First-principles data

HSE06@PBE run on NaSi2N3 (110) (#36), d_slab = 9.5 Å finished: computed energy band gap = 4.29 eV
HSE06 hybrid DFT run on lutetium tantalate (LuTaO4) (#7), (010) surface, d_slab = 10.1 Å finished: VBM depth below vacuum = 8.43 eV
GLLB-SC run on δ-GaSe (P63mc), sheet, 2 layers finished: directional harmonic mean hole mass ⟨1/mh*⟩⁻¹ = 2.945 m_0
DFT (PBEsol) run on GaAlN2 (R-3m), C substituting for N (next to 6 Al), 25% C finished: unit-cell edge length a = 2.930 angstrom, c-axis length = 29.62 angstrom, average bond length at the dopant site (6 nearest neighbors) = 2.138 angstrom, relative variation of the volume per atom = 3.723 %
r2SCAN meta-GGA run on ordered Si2.5Ge0.5N4 (#6), Al atom occupying a Si lattice site (site 1 of 5), 1-in-10 replacement (remark: doubtful: the moment doesn't fit the electron count, so bands are partly filled on this k-mesh) finished: net magnetic moment of the simulation cell (spin only) = 0.756 Bohr magnetons, largest local spin magnetic moment μ_spin = 0.180 Bohr magnetons
DFT (PBE) run on PdNiSi2 (010) (#26), d_slab = 11.9 Å finished: average nearest-neighbor distance = 2.350 angstrom, separation of the film's two opposite outermost atomic planes = 10.69 angstrom, shortest nearest-neighbor distance = 2.306 angstrom
DFT (PBEsol) run on InGa3P2As2 (Cm), (010) surface, 6.0 Å film finished: γ_surf = 0.76 J m⁻²
DFT (PBEsol) run on YAuPb, thin (110)-oriented layer, ca. 10 Å thick, outermost gold exchanged for cadmium finished: vacuum work function = 4.22 eV
DFT (PBEsol) run on ordered In0.5Ga0.5P0.5As0.5 (#6) finished: modulus of rigidity (Hill average) = 36.17 GPa, Hill-averaged Young's modulus = 92.15 GPa, E_mix (ref. In2PAs and Ga2PAs, both Pmn21) = 14.24 meV atom⁻¹, polycrystalline Poisson's ratio ν (Hill average) = 0.274, hardness (Vickers, empirical estimate) = 5.462 GPa, longitudinal wave velocity of the polycrystalline aggregate = 4.797 km/s
DFT-LDA run on InGaAl2O6 (R3), Pb substituting for Ga, 1 in 4 finished: net magnetic moment of the simulation cell (spin only) = 0.926 Bohr magnetons, largest local spin magnetic moment μ_spin = 0.197 Bohr magnetons
PBE+D3(BJ) run on ordered Mg0.5Zn0.5S0.5Se0.5 (#156), neutral S vacancy, 36-site supercell, all Δμ = 0 relative to the elemental phases (remark: doubtful: it includes the strain energy of another functional's geometry) finished: energy of formation = 4.05 eV
HSE06@PBE run on ordered In0.5Al0.5Sb (11-20) (#156), d_slab = 6.7 Å finished: VBM depth below vacuum = 5.24 eV
DFT-LDA run on tin dioxide (SnO2) (#154), (0001) surface, d_slab = 10.6 Å (remark: doubtful: it includes the strain energy of another functional's geometry) finished: γ_surf = 0.43 J m⁻²
DFT-LDA run on Sn2SiGe3 (#156), In atom occupying a Sn lattice site (site 2 of 2), 12.5% In-doped finished: density of states N(E) averaged over approximately EF ± 0.4 eV = 0.119 states/eV per atom
r2SCAN meta-GGA run on Hf2CoCu (#123), neutral Hf vacancy, 32-site supercell, all Δμ = 0 relative to the elemental phases (remark: doubtful: it includes the strain energy of another functional's geometry) finished: energy of formation = 1.79 eV
SevenNet-l3i5 (machine-learned potential) run on In4AlGaPAs5 (Cm) finished: longitudinal wave velocity of the polycrystalline aggregate = 4.257 km/s, polycrystalline transverse sound velocity = 2.297 km/s, Debye temperature from elastic constants = 254.3 K